## layered hexagonal GaN alloyed with Be and Ti (4.17% and 4.17% of the cation sublattice, respectively), flat layers imposed, no applied stress, one SQS realization with cell contents Ga44Be2Ti2N48
r²SCAN+rVV10 results
average AIM (Bader) charge of Ga: 1.70 e
average AIM (Bader) charge of Be: 1.74 e
average AIM (Bader) charge of Ti: 2.06 e
average AIM (Bader) charge of N: -1.72 e

## free-standing (-111) slab of monoclinic (P21/c) Hf0.5Zr0.5O2 with 6 cation layers, Hf and Zr in alternate planes, with 2 H2O taken up on each face, doped with 2 N for O and 1 O vacancy per 44 Å² cell, dopants in the second cation layer at the face with the higher vacuum level before doping
LDA on r²SCAN+rVV10 geometries results
remark: not checked against measurements; sensitive to the arrangement of H
change in vacuum level difference upon doping (initially higher-E_vac face minus initially lower-E_vac face): 0.19 eV

## 4H-SiC (P6_3mc, #186), complex of vanadium on the silicon site and the carbon self-interstitial, minimum-energy configuration at every charge state
DD-r²SCAN results
remark: not checked against measurements
acceptor ionization energy (0/-1): 2.20 eV
d(ET − EV)/dp, 0/-1 level: 0 meV/GPa
pressure coefficient of the (0/-1) transition level relative to the conduction band, as depth below the CBM: 3 meV/GPa

## addition reaction OsO4 + GeH4 → OsO2(GeH3O)(OH) in the gas phase
r²SCAN-D4//ωB97X-D3(BJ) results
remark: not checked against measurements
activation enthalpy ΔH‡ at 298 K for the singlet pathway from isolated reactants: 51.0 kJ/mol

## a Si dangling bond (backed by two N and one O) with Al in place of the Si near the interface of SiO2 on Si3N4, 0.7 Å into the amorphous Si3N4 from interface 2
TASK results
remark: one site in one model; one charge is only metastable; the glass itself may hold the carrier; the same calculation in HSE06 missed its lab check
(-1/-2) charge transition level above the VBM of amorphous Si3N4: 4.78 eV

## β-Si3N4(0001) surface with 6.0 OH and 6.0 NH groups per nm², N atom (in C12H33N4Zr; bonded to H, 2 C and Zr; donating an H bond to O) of reacted Zr(NEtMe)4 (turned into C12H33N4Zr (with H from the slab, on O)), adsorbed at a surface density of 0.67 × 10¹⁴ per cm²
PBEsol ΔSCF on r²SCAN+rVV10 geometries results
remark: not checked against measurements; the surface is metastable, as it has a lower form; other products may be lower
N 1s core-level shift (CLS) referenced to N bonded to 2 C and Zr in a free Zr(NMeEt)4 molecule: 2.66 eV

## In_Pd substitutional defect in amorphous Pd80Si20, sample mean, one value per site
r²SCAN results
remark: this method missed its lab check; a learned potential made the glass; some hops end in hardly any well; only 2 sites gave a value; sites were chosen for an easy hop of the host's atom
vacancy-mechanism activation energy referenced to Pd self-diffusion, ΔEm − Eb with Eb positive for attraction: -0.37 eV

## gaseous Ni(CO)(PH3), name: carbonyl(phosphine)nickel
binary-encounter-Bethe (BEB) theory on G0W0 levels//ωB97X-D3(BJ) results
remark: not checked against measurements
total ionisation cross section σ_ion for 50 eV electrons: 12.5 Å²
total ionisation cross section σ_ion for 70 eV electrons: 13.4 Å²
total ionisation cross section σ_ion for 100 eV electrons: 13.5 Å²
total ionisation cross section σ_ion for 200 eV electrons: 11.6 Å²
total ionisation cross section σ_ion for 500 eV electrons: 7.57 Å²
total ionisation cross section σ_ion for 1000 eV electrons: 4.83 Å²

## bare tetragonal SrTiO3(001), SrO-ended, ordered monolayer of the sulfonic acid C18H38O3S (R-SO3H → RSO3* + H*, R = octadecyl, H* on a surface anion), packing density 4.95 molecules/nm², 3 per supercell
BEEF-vdW on rev-vdW-DF2 geometries results
remark: this kind of calculation missed its lab check; such changes were mostly too negative
work function change upon coating (vacuum level shift, no band bending): 2.12 eV

## PtSSe (S-Pt-Se from the bottom) on GaS bilayer with the GaS layer on AbbA and the PtSSe layer on CaB sites, sites labeled bottom to top, uppercase for anions and lowercase for cations, strained to the same lattice parameter
LDA results
remark: not checked against measurements
E_VBM − E_vac (top side): -5.303 eV
CBM vs. vacuum (top surface): -4.296 eV

## O-deficient, Y-doped monoclinic HfO2 (P21/c), 6.25% of cation sites holding Y and 1.56% of O sites empty for charge neutrality, polar-phase (001) in-plane lattice, ε∥ = +1%, this phase in its lowest-energy epitaxial orientation, single quasirandom Hf30Y2O63 supercell
HSE06 on r²SCAN+rVV10 geometries results
remark: not checked against measurements
energy above the polar Pca2_1 film: -51.0 meV per formula unit

## reactant complex (RC) for the insertion reaction CuI + SiF2 → Cu(SiF2I) in the gas phase, total electron spin 0
r²SCAN-D4//ωB97X-D3(BJ) results
remark: not checked against measurements
enthalpy change from the free reactants at 298 K: -171.2 kJ/mol

## Ga-site-doped GaAs (F-43m) with 6.9×10²⁰ Zr atoms per cm³ (3.12% of that sublattice), periodic dopants in charge state q = 0, undoped lattice parameters from r2SCAN, w/o SOC
LAK on r²SCAN geometries results
remark: not checked against measurements
Zr contribution to the conduction band minimum: 0.0 %
minority-minus-majority spin splitting of the conduction band minimum (CBM): 0.004 eV

## CuCl(110) facet, ligand transfer Cl* + Sn(acac)2 → acac* + SnCl(acac), which hands acac to a top Cu atom (originally bonded to 3 Cl), lateral cell area of 1.60 nm²
RPBE//r²SCAN+rVV10 results
remark: r2SCAN+rVV10 missed its lab check on barriers; a higher saddle may lie on the way; a lower path may exist; the saddle may be that of another motion; the whole slab distorted, so it may not be the real surface
activation energy from the adsorbed state: 1.35 eV
ΔETS (relative to the separated reactants): 1.58 eV
reverse reaction barrier with the products still adsorbed: 0.32 eV

## Zr diffusion along the coincidence interface of Rh(111) with O-terminated α-quartz SiO2(0001), matched at 13:4 surface cells, rotated by 13.9°, SiO2 strained by -1.5% and -1.5%
GGA-PBEsol results
remark: the same calculation in r2SCAN missed its lab check; an idealized interface; metastable, as the host can rebuild around the defect
diffusion barrier of the Zr_RhV_Rh pair along [-101]: 2.33 eV
diffusion barrier of the Zr_RhV_Rh pair along [1-21]: 2.33 eV
Em of the Zr interstitial/interstitialcy along [-101]: 1.96 eV
Em of the Zr interstitial/interstitialcy along [1-21]: 1.96 eV

## fluorinated m-HfO2(001) with 7.6 bridging F/nm², surface Hf atom (bonded to 4 O and 2 F, and to O of the adsorbate; 1.0 Å below the adsorbate-free surface's top heavy atom) beside intact adsorbed acetic acid, adsorbed at a surface density of 0.95 × 10¹⁴ per cm²
HSE06 ΔSCF on r²SCAN+rVV10 geometries results
remark: its lab check passed, but had no case like this; one of several forms of this termination; the surface is metastable, as it has a lower form; its calibration, in a metal, may not carry over; less sure for a transition metal in a compound
Hf 4f7/2 binding energy (referenced to the vacuum level of the adsorbate-free surface, calibrated to one measured line): 22.90 eV